First-principles data

harmonic transition-state theory on RPBE//rev-vdW-DF2 gives the reaction SiH3SiH2* → SiH3* + SiH2* on Mo/Si-terminated tetragonal MoSi2(110) (remark: an adsorbate has partly split) a log10 kf(200 °C) in s⁻¹ of 7.0, a log10 kf(300 °C) in s⁻¹ of 8.1 and a log10 kf(400 °C) in s⁻¹ of 8.8.
harmonic transition-state theory on r2SCAN+rVV10//rev-vdW-DF2 gives the reaction Ti(NH3)Br2* → Ti(NH3)Br* + Br* on N/Ti-terminated TiN(100) (remark: the same calculation in rev-vdW-DF2 missed its lab check on barriers) a log10 kf(200 °C) in s⁻¹ of 3.9, a log10 kf(300 °C) in s⁻¹ of 5.7 and a log10 kf(400 °C) in s⁻¹ of 6.8.
harmonic transition-state theory on rev-vdW-DF2 predicts that the surface reaction CH3C(O)2CHC(CH3)O_ads → CH3C(CH)O_ads + CH3C(O)O_ads over Mo(321) (remark: this method missed its lab check on barriers) has a log10 kf(200 °C) in s⁻¹ of 8.8, a log10 kf(300 °C) in s⁻¹ of 9.6, a log10 kf(400 °C) in s⁻¹ of 10.1 and a log10 of the reverse rate constant in s⁻¹ at 300 °C, per site at unit coverages of 2.5.
harmonic transition-state theory on optB88-vdW//rev-vdW-DF2 gives Ru(PF3)5(ads) → Ru(PF3)4(ads) + PF3(ads) on O-covered Ru(0001), initial O coverage 7.5 atoms nm⁻² (cell cross-section 1.59 nm^2) (remark: the same calculation in rev-vdW-DF2 missed its lab check on clean surfaces' barriers) a log10 kf(200 °C) in s⁻¹ of 3.8, a log10 kf(300 °C) in s⁻¹ of 5.3, a log10 kf(400 °C) in s⁻¹ of 6.4 and a log10 γ (reaction probability per gas-phase collision with the surface, no blocking by the layer, 300 °C) of -4.6.
harmonic transition-state theory on rev-vdW-DF2 gives the dissociation of adsorbed COH into adsorbed CO and adsorbed H on the Si-terminated (021) surface of C49-TiSi2 (indexed with a < c < b) (remark: this method missed its lab check on barriers) a log10 kf(200 °C) in s⁻¹ of 7.3, a log10 kf(300 °C) in s⁻¹ of 8.1, a log10 kf(400 °C) in s⁻¹ of 8.8 and a log10 of the reverse rate constant in s⁻¹ at 300 °C, per site at unit coverages of 1.2.
harmonic transition-state theory on optB88-vdW//rev-vdW-DF2 predicts that SiH3I(ads) → SiH2I(ads) + H(ads) on CoSi(100) with mixed Co/Si termination (remark: the same calculation in rev-vdW-DF2 missed its lab check on barriers; it probably has a faster way to split) has a log10 kf(200 °C) in s⁻¹ of 10.3, a log10 kf(300 °C) in s⁻¹ of 10.8, a log10 kf(400 °C) in s⁻¹ of 11.2, a log10 of the reverse rate constant in s⁻¹ at 300 °C, per site at unit coverages of 9.7 and a log10 of the reactive sticking coefficient at 300 °C of 0.0.
harmonic transition-state theory on rev-vdW-DF2 predicts that H loss from CH2CH* to give CH2C* and H* on the Si-terminated (210) facet of TiSi (axis convention b < c < a) (remark: this method missed its lab check on barriers) has a log10 kf(200 °C) in s⁻¹ of 5.4, a log10 kf(300 °C) in s⁻¹ of 6.8, a log10 kf(400 °C) in s⁻¹ of 7.8 and a log10 of the reverse rate constant in s⁻¹ at 300 °C, per site at unit coverages of 8.6.
harmonic transition-state theory on RPBE//rev-vdW-DF2 predicts that the reaction SiFN(CH3)2* → SiN(CH3)2* + F* on Si-terminated Mo3Si(110) has a log10 kf(200 °C) in s⁻¹ of 4.1, a log10 kf(300 °C) in s⁻¹ of 5.6, a log10 kf(400 °C) in s⁻¹ of 6.7 and a log10 of the reverse rate constant in s⁻¹ at 300 °C, per site at unit coverages of 7.9.